First-principles data

gaseous SbCl3(OH2), name: aquatrichloroantimony; G0W0@ωB97X-D3(BJ)//ωB97X-D3(BJ) (remark: not checked against measurements); ionisation energy of occupied level 14, counted from the highest, degenerate levels grouped: 25.8 eV; ionisation energy of occupied level 15, counted from the highest, degenerate levels grouped: 33.3 eV
aqueous cleavage of the Si-N bond of the silicon-rich nitride cluster model Si(SiH₃)₃-NHSiH₃ by HF₂⁻, explicit solvation by 3 further H2O, 1 mol dm⁻³ etchant, by an associative mechanism; r²SCAN-D4/SMD//B3LYP-D4 (remark: this method missed its lab check; the change with temperature is unreliable; ωB97M-V's Si-N barriers are far below those from measured etch rates); log10 k (Eyring, per bond, k in s⁻¹, 80 °C, 1 M etchant): 4.7
hydroxyl-terminated α-Al₂O₃(0001) (15.3 μ-OH/nm²), band of the bend of CH bonded to two C and Ru (mixed with the C-C stretch of CH2 bonded to two C; the 7th highest in wavenumber of 7 such; 3 modes per cell) at the reacting site after the step Ru(chd)(CO)3 → Ru(chd)(CO)2* + CO (chd = 1,3-cyclohexadiene), lateral cell size 1.4 nm²; rev-vdW-DF2 (remark: not checked against measurements; the product may have lower forms); IR intensity per cell from the dynamic dipole normal to the surface: 7.5 km/mol
elementary step PF₃* + * → PF₂* + F* on NiAl(100) with Al termination; optB88-vdW//rev-vdW-DF2 (remark: not checked against measurements; an adsorbate has partly split); reaction energy with each species adsorbed separately: -1.87 eV
2H-MoTe₂ (space group P63/mmc) with F replacing 1% of the Te atoms (2.6×10²⁰ cm⁻³), 3D bulk layered phase, charge-neutral ordered dopants, undoped r2SCAN+rVV10 cell, dopant site with only a mirror plane (m), no spin-orbit; r²SCAN on r²SCAN+rVV10 geometries (remark: not checked against measurements; another form is close in energy, and other methods may prefer it); energy of the K conduction valley above the CBM, undoped host: 0.138 eV; doping-induced change in the separation of the K conduction valley from the CB minimum: -0.028 eV; E_VBM − Ev(K) in the undoped host: 0.071 eV; change on doping in the depth of the valence valley at K below the valence band edge: 0.007 eV
dissociation of adsorbed RhF into adsorbed Rh and F on Rh(111) with 11.9 preadsorbed Zn atoms per nm², simulation cell of 1.01 nm² in the surface plane; optB88-vdW//rev-vdW-DF2 (remark: this method puts whole depositions too far uphill; the surface itself rearranges; the layer rearranges into a higher form than its reference, and a lower one may exist); reaction energy with each species adsorbed separately: -0.22 eV
Mn adatom on monolayer MoS₂, biaxial tensile strain ε = 1.5%, single-adatom limit; GGA-PBEsol (remark: the same calculation in r2SCAN+rVV10 missed its lab check on metal adatoms; functionals disagree on its spin); adsorption energy relative to the free atom (negative = bound): -1.807 eV
TiAlN₂ [I4₁/amd, #141], I interstitial migration, stable configuration: substitutional I on the N sublattice plus the ejected N atom; PBEsol on rescaled r²SCAN geometries (remark: not checked against measurements; the small cell strains the interstitial, raising its energy; the small cell strains the saddle, raising its energy; a lower path may have been missed; reaching this path from the most stable site may cost more); 3D migration energy barrier Em without zero-point correction: 4.12 eV; migration energy Em for three-dimensional diffusion including r2SCAN ZPE: 4.10 eV
Ge [Fd3̄m, #227], Bi_Ge at the perfect screw dislocation, Burgers vector 1/2⟨110⟩, line along ⟨110⟩, core structure: glide set, reconstructed with a double period, one defect per 16.1 Å of line; r²SCAN (remark: this method missed its lab check in Si; the clean core has a lower form, which was corrected for; the clean dislocation would itself be charged); binding energy of the defect to the dislocation, positive for attraction, Fermi level 48% of the way from VBM to CBM, charge state 0 at the core vs +1 in the bulk: 0.44 eV
beta-Ga₂O₃, Fe-on-Ga substitution complexed with a Li-on-Ga substitution, charge +1, spin 3, on the Ga site with 4 O at a mean 1.84 Å and the Ga site with 6 O at a mean 2.00 Å, about C1 symmetry, nucleus: O with 1 Fe at 1.71 Å, 1 Li at 1.96 Å and 1 Ga at 2.04 Å, 1.71 Å from the atom with the most spin; HSE06; p-projected spin magnetization within the atom's PAW sphere: 0.074 electrons
Si–Si bond rupture on H₂O attack in aqueous medium (silicon represented by the cluster SiH(SiH₃)₂–SiH₃), cluster-continuum, 1 added explicit waters, pure H2O, direct pathway without adduct intermediate; B3LYP-D4/C-PCM (remark: this method missed its lab check; a structure keeps a stray imaginary mode); rise in G at 25 °C evaluated between the same two points as the ωB97M-V barrier: 174.9 kJ mol⁻¹
OH-terminated α-cristobalite SiO₂(101) with 4.9 single Si-OH groups per nm², band of the bend of OH bonded to Hf (mixed with the motion of the slab's own bonds; torsion of OH bonded to Si; one mode per cell) at the reacting site before the step Hf-O-H* + ZnEt2 → Hf-O-ZnEt* + C2H6 (earlier: HfCl4 binds at O-H and loses Cl as HCl, then H2O replaces the grafted group's Cl with OH, releasing HCl (three times)), lateral cell size 1.6 nm²; rev-vdW-DF2 (remark: not checked against measurements; less sure, as it couples to atoms that were held); IR intensity per cell from the dynamic dipole normal to the surface: 1.3 km/mol
Pca2_1 ZrO₂ (101) slab in vacuum (8 cation layers), polar axis along c, 3 NH₃ adsorbed on each surface per 37 Å² cell; r²SCAN+rVV10 (remark: not checked against measurements; it may have no barrier to the lower form; sensitive to the arrangement of H; only metastable; the k-mesh can miss a band edge); ionization potential of the negatively polarized surface: 4.47 eV; electron affinity of the negative polar surface: 1.89 eV
ZnF₂(110) with an extra ZnF₂ formula unit, reaction Zn* + 2 F* + 2 SiBr4(g) → ZnBr2(g) + 2 SiFBr3(g) at the added Zn atom (originally bonded to 5 F), lateral cell area of 1.65 nm²; rev-vdW-DF2//r²SCAN+rVV10 (remark: r2SCAN+rVV10 missed its lab check on which materials etch); overall reaction energy, normalized per atom removed: -0.71 eV
InGaZnO₄ (amorphous, 6.9 surface OH per nm²), Hf atom (bonded to 4 N, and to O of the surface) of intact adsorbed Hf(NEtMe)4, at a coverage of 0.43/nm²; r²SCAN ΔSCF on r²SCAN+rVV10 geometries (remark: not checked against measurements; one small patch, and a learned potential made the glass; the surface is metastable, as it has a lower form; at best metastable, as a reacted form is lower; less sure for a transition metal in a compound); hafnium 4f7/2 photoemission binding-energy shift ΔEb, referenced to Hf bound to 4 N in tetrakis(ethylmethylamino)hafnium gas: 0.07 eV; initial-state component of the Hf 4f7/2 CLS relative to Hf bonded to 4 N in gaseous TEMAH: 0.87 eV; final-state effect on the Hf 4f7/2 core-level binding-energy shift relative to Hf bonded to 4 N in gas-phase tetrakis(ethylmethylamido)hafnium (TEMAH): -0.80 eV
β-Si₃N₄(0001) (NH₂: 6.0 nm⁻², NH: 6.0 nm⁻²), band of the N-H stretch of hydrogen-bonded NH2 bonded to Si (one mode per cell) at the reacting site after the step N-HfCl2(NH2)* + NH3 → N-HfCl(NH2)2* + HCl (earlier: HfCl4 binds at N-H and loses Cl as HCl, then NH3 replaces the grafted group's Cl with NH2, releasing HCl), lateral cell size 1.5 nm²; GGA-PBEsol (remark: not checked against measurements; the product may have lower forms); IR intensity per cell from the dynamic dipole normal to the surface: 46 km/mol
amorphous In-Ga-Zn oxide (In:Ga:Zn = 2:1:1), Ga atom (neighbours O at 1.81, 1.84 and 1.92 Å; H at 1.57 Å; nearest metal Zn at 3.03 Å; 1.57 Å from the defect) at an O vacancy with one H 2.4 Å away (charge 0; as H on metal; the missing O was bonded to 1 In and 2 Ga; the metals nearest to the vacant site are In at 1.8 Å, In at 2.4 Å, Ga at 2.6 Å, Zn at 3.0 Å and Ga at 3.5 Å); r²SCAN (remark: not checked against measurements; a learned potential made the glass; this method's Ga and In couplings were 30 to 70% too small in two measured radicals; the isotropic part lacks core polarization; this form is never the stable one in HSE06); isotropic hyperfine parameter for ⁶⁹Ga: 33.2 MHz; ⁶⁹Ga hyperfine tensor principal component with the smallest absolute value: 28.8 MHz; intermediate-magnitude ⁶⁹Ga A-tensor principal component: 29.0 MHz; ⁶⁹Ga hyperfine coupling Azz (largest-magnitude principal value): 41.9 MHz
EtOH adsorbed on fluorinated bixbyite In2O3(111), with 10.1 F per nm², molecular adsorption, coverage 0.56 nm⁻²; rev-vdW-DF2//r²SCAN+rVV10 (remark: not checked against measurements; one of several forms of this termination; a bond of the surface opens); ΔE_ads (negative means binding): -1.33 eV
reaction Ru(EtCp)(dmpd)* → Ru(CH3C(CH)CHC(CH2)CH3)(EtCp)* + H* on Ru(10-15) precovered with 5.9 CO per nm², 1.69 nm² cell, dmpd: 2,4-dimethylpentadienyl; optB88-vdW//rev-vdW-DF2 (remark: the same calculation in rev-vdW-DF2 missed its lab check on clean surfaces' barriers; the barrier may be too high, as the path starts above the reactants' lowest state; any barrier to entering the layer is left out); apparent activation energy relative to the gas-phase reactant: -3.50 eV
metathesis reaction VCl₄ + AlI₃ → VCl₃I + AlClI₂ in the gas phase; PW6B95-D3(BJ)//ωB97X-D3(BJ) (remark: not checked against measurements); reaction enthalpy ΔHr (298 K): -9.2 kJ mol⁻¹
S-decorated V_O near the interface between Al₂O₃ and GaN(0001), 0.8 Å inside the a-Al₂O₃ layer, measured from interface 1 with the Ga-face (0001) of GaN; HISS (remark: one site in one model; a lower structure may be missing; not checked against measurements); Eb vs. free S atom (EF = Ev + Eg/2 in GaN, > 0 if bound): 3.73 eV
a-Ga-Zn-O (cation ratio Ga:Zn = 5:1), O atom (bonded to 3 Ga at 1.87 to 1.95 Å) (the lower in coupling of 2 such), defect-free quenched configuration #3; r²SCAN with semicore states (remark: such values missed their lab check; a learned potential made the glass; the sign means little, as η is near 1); NQCC C_Q for ¹⁷O: 4.66 MHz
a-In-Zn-O (cation ratio In:Zn = 2:1), In atom (with a share of the trapped electrons; neighbours O at 2.13, 2.15, 2.25 and 2.25 Å; nearest metal In at 2.81 Å; 1.94 Å from the defect) at an O vacancy holding one H (charge -1; as H on metal; the missing O was bonded to 3 In and 1 Zn; nearest metals In at 1.9 Å, In at 2.1 Å, In at 2.6 Å, Zn at 2.7 Å and In at 2.9 Å); HSE06 ΔSCF on r²SCAN geometries (remark: not checked against measurements; a learned potential made the glass; it may ionize in a larger cell; metals trap two of the electrons, and in HSE06 such forms are almost never as stable as charge +1; without the cell's charged background, about 0.2 eV higher per unit of positive charge); indium 3d core-level binding energy minus its mean value in the film without defects: -0.24 eV
interstitial O near the interface of non-crystalline Al₂O₃ on β-Ga₂O₃(2̄01), at a depth of 3.1 Å in amorphous Al₂O₃ from interface 1, bonded to 2 Al + 1 O for q = +2 and to 3 Al for q = -2; TASK (remark: one site in one model; shallow levels aren't counted; its depth differs with its charge); stable charge state at EF = VBM of β-Ga₂O₃: 2 e; thermodynamically stable charge state with Fermi level at the conduction band edge of β-Ga₂O₃: -2 e
T-phase (P4mm) KNbO₃ (001) layer between two grounded Fe (001) contacts, 17-cation-plane film with NbO₂ terminations, bcc Fe matched to the film in-plane lattice, sharp interfaces, single domain, planes counted along the polarization direction; r²SCAN+rVV10 (remark: not checked against measurements); mean QTAIM charge of the cations in cation plane 1: 2.43 e; mean QTAIM charge of the cations in cation plane 2: 0.83 e; mean QTAIM charge of the cations in cation plane 3: 2.86 e; mean QTAIM charge of the cations in cation plane 4: 0.83 e; mean QTAIM charge of the cations in cation plane 5: 2.87 e; mean QTAIM charge of the cations in cation plane 6: 0.83 e
hydroxylated monoclinic HfO2(-111), with 2.3 terminal OH and 2.3 bridging OH per nm², reaction O-Ti(OiPr)3* + H2O → O-Ti(OH)(OiPr)2* + iPrOH (co-reactant's ligand exchange; following O-H* + Ti(OiPr)4 → O-Ti(OiPr)3* + iPrOH; the grafted Ti is bonded to two O of the surface), 1.31 nm² cell; ωB97M-V//r²SCAN+rVV10 (remark: r2SCAN+rVV10 missed its lab check on barriers; the barrier may be largely the molecule's release from another site); energy barrier measured from the adsorbed state: 1.68 eV; apparent barrier referenced to separated reactants: 0.40 eV; reverse barrier from the adsorbed products: 0.19 eV
O vacancy close to the Ge(001)/Al₂O₃ interface, 6.0 Å into the amorphous Al2O3 from interface 1, the upper (001) face of Ge against Al2O3, total charge +1, reaction: H in the O vacancy → the vacancy + H on a nearby anion; r²SCAN + harmonic transition-state theory (remark: one path at one site in one model; a route with other bond changes is lower; only H's modes are counted; no tunnelling; not checked against measurements); kf,H/kf,D at 125 °C: 1.7; kf,H/kf,D at 400 °C: 1.5; kr,H/kr,D at 125 °C: 4.9; kr,H/kr,D at 400 °C: 2.7
a-In-Zn-O (cation ratio In:Zn = 1:5), O atom (bonded to 1 In and 3 Zn; 3.42 Å from the defect) at an O vacancy (charge +2; the missing O was bonded to 1 In and 3 Zn; nearest metals Zn at 2.0 Å, Zn at 2.2 Å, Zn at 2.5 Å, In at 2.6 Å and In at 3.3 Å); HSE06 on r²SCAN geometries (remark: such values missed their lab check; a learned potential made the glass); NQCC C_Q for ¹⁷O: 2.93 MHz
zircon (ZrSiO₄), oxygen–silicon divacancy, charge -3, spin 1/2, about Cs symmetry, nucleus: Zr with 7 O at 2.14 to 2.30 Å, with the most spin; PBEsol on HSE06 geometries; spin density integrated over the atom's Voronoi cell: 0.459 electrons
wurtzite GaN [P63mc], Fe on Ga's site next to Ge on Ga's site, charge +1, spin 5/2, about Cs symmetry; PBEsol on HSE06 geometries; total spin-up minus spin-down population of the Fe atoms: 3.83 electrons; total spin-up minus spin-down population of the Ga atoms: 0.17 electrons; total spin-up minus spin-down population of the Ge atoms: 0.01 electrons; total spin-up minus spin-down population of the N atoms: 0.99 electrons
NbN [P6̄m2, #187], Ni diffusion via vacancies, occupying the Nb lattice site, associated with a missing Nb atom; optB86b-vdW on r²SCAN geometries (remark: not checked against measurements); solute–vacancy binding energy (positive = attractive): 0.42 eV
AlSb:C (F-43m, N_C = 5.4×10²⁰ cm⁻³, 3.12% of Sb sites), ordered neutral dopants, r2SCAN+rVV10 lattice parameters of the pristine host, spin-orbit coupling neglected; LAK on r²SCAN geometries (remark: not checked against measurements); hole–dopant scattering potential (rms matrix element × cell volume) for states 0.51 Å⁻¹ apart and 0.21 eV from the band edge: 110 eV Å³